r2SCAN gives the (021) surface of Nb5B6 [Cmmm] (ending in half a plane of Nb over Nb, Nb and B) a work function φ of 3.5 eV. r2SCAN gives the (001) facet of copper indium titanium sulfide CuInTiS4 [Imma, No. 74] (top layer a half-occupied layer of Cu, then 2 S) a work function φ of 5.5 eV.